Calculated properties

one He atom on free-standing monolayer 1H-WS2 with a vacancy of one W and three of its S neighbours (cut from the upper face) by r2SCAN+rVV10 (remark: the defect has reconstructed, with an atom moved to another site) => ΔZPE at the permeation transition state relative to the gas phase 0.074 eV
single He atom on a pristine freestanding 1H-MoSe2 monolayer by r2SCAN+rVV10 => ΔZPE at the permeation transition state relative to the gas phase 0.086 eV